First-principles data

PdNi (space group Pmmn), (001) surface, 10.8 Å film / vdW-DF-cx (remark: doubtful: it includes the strain energy of another functional's geometry) / surface formation energy 2.22 J/m²